Compound, System, Theory, Remark, C_Q (e²qQ/h) of ¹⁷O [MHz]
non-crystalline InGaZnO₄, "O atom (bonded to 2 In and 1 Ga; 3.85 Å from the defect) at interstitial H (charge -1; as a hydroxyl; nearest metals Ga at 2.2 Å, Zn at 2.4 Å, Ga at 2.4 Å, In at 2.9 Å and Ga at 3.0 Å)", LAK on r2SCAN geometries, "such values missed their lab check; a learned potential made the glass; metals trap two of the electrons, and in HSE06 such forms are almost never as stable as charge +1; includes a lasting rearrangement of the glass", 5.03